Calculated properties

Mo4Se4TeS3 (Cm) by PBE+D3(BJ) -> minimum first-shell coordination distance d_min of Se 2.514 Å, longest center-to-vertex distance in the Se coordination polyhedron 2.525 Å